Simulation summary

## ZrCu2Pb (P63/mmc)
LDA results
density of states within about 0.2 eV of the Fermi level: 0.288 states/eV per atom

## ordered MnGe$_{0.5}$Sn$_{0.5}$ (P4/mmm), in the unit cell of Mn$_2$GeAl
PBEsol+SOC results
density of states within about 0.2 eV of the Fermi level: 0.885 states/eV per atom
largest spin moment on one atom: 0.745 μB
largest orbital moment on one atom, in size: 0.018 μB

## La$_2$Pt$_2$CuAuZn$_4$ (P-4m2), uniaxial strain ε = +1.5% along [110]
r²SCAN results
density of states within about 0.2 eV of the Fermi level: 0.532 states/eV per atom
energy relative to the unstrained cell: -0.088 meV/atom
uniaxial stress, positive in tension: 0.157 GPa

## Nb$_2$Co$_2$In (P4/mbm), uniaxial strain ε = -1.5% along [100]
r²SCAN results
density of states within about 0.2 eV of the Fermi level: 0.687 states/eV per atom
energy relative to the unstrained cell: 2.061 meV/atom
uniaxial stress, positive in tension: -2.737 GPa

## In$_2$Pb (Fm-3m)
LDA results
remark: doubtful
density of states within about 0.2 eV of the Fermi level: 0.259 states/eV per atom

## Np$_2$Rh$_2$Al (P4/mbm)
HSE06 results
density of states within about 0.2 eV of the Fermi level: 0.522 states/eV per atom
spin polarisation near the Fermi level: 16.62 %
largest spin moment on one atom: 3.432 μB

## Ru$_2$PtAl$_3$ (P4/mmm)
mBEEF results
density of states within about 0.2 eV of the Fermi level: 0.404 states/eV per atom

## PbSi$_4$C$_3$Ge$_2$ (Imm2)
LAK results
density of states within about 0.2 eV of the Fermi level: 0.124 states/eV per atom

## FeIr2Al4 (I4/mmm)
WC results
density of states within about 0.2 eV of the Fermi level: 0.289 states/eV per atom

## Sn$_2$Hg$_2$SeTe$_3$ (R-3m)
BEEF-vdW results
density of states within about 0.2 eV of the Fermi level: 0.344 states/eV per atom

## Hf$_4$TiV (Amm2)
LDA results
density of states within about 0.2 eV of the Fermi level: 1.702 states/eV per atom
spin polarisation near the Fermi level: -18.10 %
largest spin moment on one atom: 1.128 μB

## PtCu (Pmmn)
r²SCAN results
density of states within about 0.2 eV of the Fermi level: 0.488 states/eV per atom
mean Fermi velocity: 5.965 10⁵ m/s

## β-Cr2N (P-31m), at 12 GPa
GGA-PBEsol results
density of states within about 0.2 eV of the Fermi level: 1.000 states/eV per atom

## lanthanum carbide (Fm-3m)
rSCAN results
density of states within about 0.2 eV of the Fermi level: 0.859 states/eV per atom
mean Fermi velocity: 5.287 10⁵ m/s

## Ti$_6$In$_2$N (P-3m1), 4.5 GPa
vdW-DF-C09 results
density of states within about 0.2 eV of the Fermi level: 1.175 states/eV per atom

## Ce$_2$MnRuSi$_2$ (P-4m2)
LDA results
density of states within about 0.2 eV of the Fermi level: 1.725 states/eV per atom

## CaMgIn$_2$Al (I-4m2)
HSE06 results
density of states within about 0.2 eV of the Fermi level: 0.192 states/eV per atom

## CoAg2Cu2Al5 (Cm)
LDA results
density of states within about 0.2 eV of the Fermi level: 0.302 states/eV per atom

## Ti$_5$N$_4$ (I4/m)
r²SCAN results
density of states within about 0.2 eV of the Fermi level: 0.537 states/eV per atom

## YCu$_3$B$_2$ (P6/mmm)
r2SCAN+rVV10 results
density of states within about 0.2 eV of the Fermi level: 0.464 states/eV per atom

## Zr$_2$IrRu$_3$ (R-3m), +1.5% equibiaxial strain in (0001)
GGA-PBEsol results
remark: doubtful: the average over energy may be far from the value at the Fermi level itself, and can even change the other way
density of states within about 0.2 eV of the Fermi level: 1.178 states/eV per atom

## Ru3Co2 (I4/mmm), +2.4% uniaxial strain along [001], other dimensions held
HSE06 results
remark: doubtful: the cells may be in different spin or electronic states, so their differences needn't come from the stated change
density of states within about 0.2 eV of the Fermi level: 0.519 states/eV per atom
spin polarisation near the Fermi level: 5.72 %
largest spin moment on one atom: 2.142 μB

## CuAl2-type dimolybdenum boride, -1.5% equibiaxial strain in (100)
GGA-PBEsol results
remark: doubtful: the k-mesh, or the interpolation on it, may be too coarse
density of states within about 0.2 eV of the Fermi level: 0.696 states/eV per atom

## Sc$_4$C$_2$SbAs (P-6m2)
TPSS results
density of states within about 0.2 eV of the Fermi level: 0.306 states/eV per atom

## La3NiAl3Ge2 (P-62m)
GGA-PBEsol results
density of states within about 0.2 eV of the Fermi level: 0.557 states/eV per atom

## Nb$_3$WAl$_2$B$_2$ (P3m1)
GGA-PBEsol results
density of states within about 0.2 eV of the Fermi level: 0.372 states/eV per atom
shear modulus (Hill average): 113.1 GPa
Young's modulus (Hill average): 278.6 GPa
elastic constant C11: 305.5 GPa
elastic constant C12: 94.53 GPa
elastic constant C13: 119.5 GPa

## TaTiN (P4/nmm)
r2SCAN+rVV10 results
density of states within about 0.2 eV of the Fermi level: 0.773 states/eV per atom

## B2 tin monotelluride, 8 GPa
v2-sregTM results
density of states within about 0.2 eV of the Fermi level: 0.607 states/eV per atom
mean Fermi velocity: 9.504 10⁵ m/s

## Cu$_3$AsS$_2$Se$_2$ (Fmm2), (100) biaxial strain, ε$_∥$ = +2.4%, ε$_⊥$ = 0
HSE06 results
density of states within about 0.2 eV of the Fermi level: 0.028 states/eV per atom

## TiPtGe (P4/nmm)
WC results
density of states within about 0.2 eV of the Fermi level: 0.300 states/eV per atom

## Fe4PtNi5 (C2/m)
GGA-PBEsol results
density of states within about 0.2 eV of the Fermi level: 0.781 states/eV per atom
spin polarisation near the Fermi level: -55.22 %
largest spin moment on one atom: 2.749 μB

## Y5P4Sb (R-3m)
vdW-DF2 results
density of states within about 0.2 eV of the Fermi level: 0.158 states/eV per atom